Simulation summary

Calculations on Bi2 Fe1 La1 O6 (space group R3) (pressurized to 10 GPa) with PBE0 yield a maximum local spin moment of 4.176 Bohr magnetons.